compound & space group & case & functional & phonon frequency at 50% of cumulative κ$_{lat}$ (grain size 100 nm) [cm⁻¹] & phonon frequency at 90% of cumulative κ$_{lat}$ (grain size 100 nm) [cm⁻¹] \\
\hline
NiZrTeO$_{6}$ & No. 163 & at T = 300 K & r2SCAN+U & 89 & 294 \\